Simulation summary

Crystal, Symmetry, System, Functional, Electronic DOS in a window of about ±0.2 eV centered on the Fermi energy [states/eV per atom]
hexagonal Ta2MoN3, P-6m2, "(11-20) surface plane, t_film = 4.4 Å", DFT-PBEsol, 0.823